1. GeSe2 in I-42d: r²SCAN+D3(BJ) median energy of optical excitations 5.027 eV
2. LaGaTeSe in Pm, 4:4 superlattice: MS-PBEl median energy of optical excitations 3.399 eV
3. Ga2VPO8 in P-4, 1:1 superlattice: HSE06 median energy of optical excitations 10.82 eV
4. AlGaS2Te in Imm2, 1:1 superlattice: r2SCAN median energy of optical excitations 5.945 eV
5. LiIn2AsS2 in I-4m2: r2SCAN median energy of optical excitations 5.170 eV
6. chalcopyrite CuAlS2: r²SCANh median energy of optical excitations 7.699 eV
7. PbSeS in P2_12_12, 2:2 superlattice: r2SCAN median energy of optical excitations 3.722 eV
8. delafossite CuAlO2 in R-3m: r2SCAN median energy of optical excitations 4.970 eV
9. ordered SrMg0.5Zn0.5PF in P-4m2, 1:1 superlattice: r2SCAN median energy of optical excitations 5.011 eV
10. RbCuC2 (rubidium copper carbide) in P4/mmm: PBEsol median energy of optical excitations 4.104 eV
11. SrCaTi2O6 in P4/mmm, 2 + 2 superlattice: r2SCAN median energy of optical excitations 6.307 eV
12. K2Na2PoTe in P4mm, 1:1 superlattice: r2SCAN median energy of optical excitations 5.017 eV
13. ScN (scandium nitride) in P4_2/mnm: evGW@r²SCAN median energy of optical excitations 7.564 eV
14. K6OSeS in P-3m1, 2 + 2 superlattice: HSE06+BSE median energy of optical excitations 5.317 eV
15. ordered BaZn0.5Hg0.5O2 in P2/m, 1:1 superlattice: r2SCAN median energy of optical excitations 7.486 eV
16. ordered Mg0.75Zn0.25Se0.5S0.5 in Pm, 2:2 superlattice: vdW-DF2 median energy of optical excitations 5.850 eV
17. Ba2CPNIBr in Pm, 2 + 2 superlattice: r2SCAN median energy of optical excitations 6.745 eV
18. rutile TiO2 in P42/mnm: PBEsol median energy of optical excitations 4.666 eV
19. rutile GeO2 in P42/mnm: HSEsol median energy of optical excitations 12.91 eV
20. ordered Sc0.5Al0.25Ga0.25N in Pm, 2:2 superlattice: r2SCAN median energy of optical excitations 6.720 eV
21. ordered InSe0.5S0.5 in Pmn2_1, 2:2 superlattice: r²SCANh median energy of optical excitations 4.759 eV
22. antifluorite Mg2C: HSE06 median energy of optical excitations 5.466 eV
23. Al2SeSBr2 in Pm: HSE06+D3 median energy of optical excitations 8.469 eV
24. Mg2C3 (magnesium carbide) in C2/m: LAK median energy of optical excitations 4.839 eV
25. TiGeO4 in P-421m, 2 + 2 superlattice: PBEsol median energy of optical excitations 6.387 eV
26. CaBiSbO4 in C2/m, 2 + 2 superlattice: PBEsol median energy of optical excitations 6.023 eV
27. KScO2 in P63/mmc: MGGAC median energy of optical excitations 9.323 eV
28. ZrSnSi2O8 in I-4, 1:1 superlattice: DD-RSH-CAM median energy of optical excitations 13.07 eV
29. CuBSeS in P-4, 2:2 superlattice: evGW0@PBEsol median energy of optical excitations 5.938 eV
30. CeS2 (cerium sulfide) in Fm-3m: LDA median energy of optical excitations 1.909 eV
31. Cu2ScAlO4 in R-3m, 1 + 1 superlattice: DSH (remark: doubtful: differences from other cells or methods may come from unequal k-meshes, smearings or other settings) median energy of optical excitations 9.028 eV
32. Zr2HfGeO8 in I-4, 1:1 superlattice: HLE17 median energy of optical excitations 8.508 eV